{"formula": "antifluorite Na2O", "xc": "TDDFT on the F centre (PBE0, in an embedded cluster)", "band-averaged optical absorption energy of the F centre calculated with TD-DFT [eV]": 3.24, "photon energy hν of the lowest F-centre band component (TDDFT) [eV]": 3.24, "TD-DFT splitting of the F-centre absorption band [eV]": 0.00}
{"formula": "cubic Al6Mg4O12S", "sg": "I-43m, #217", "xc": "TDDFT on the F centre (PBE0, in an embedded cluster)", "band-averaged optical absorption energy of the F centre calculated with TD-DFT [eV]": 3.29, "photon energy hν of the lowest F-centre band component (TDDFT) [eV]": 3.29, "TD-DFT splitting of the F-centre absorption band [eV]": 0.00}
{"formula": "CsMgF3", "sg": "Pm-3m", "xc": "TDDFT on the F centre (PBE0, in an embedded cluster)", "band-averaged optical absorption energy of the F centre calculated with TD-DFT [eV]": 4.30, "photon energy hν of the lowest F-centre band component (TDDFT) [eV]": 3.39, "TD-DFT splitting of the F-centre absorption band [eV]": 1.37}
{"formula": "tetragonal FLiMgO", "sg": "P4/mmm, #123", "xc": "TDDFT on the F centre (PBE0, in an embedded cluster)", "band-averaged optical absorption energy of the F centre calculated with TD-DFT [eV]": 5.21, "photon energy hν of the lowest F-centre band component (TDDFT) [eV]": 5.18, "TD-DFT splitting of the F-centre absorption band [eV]": 0.08}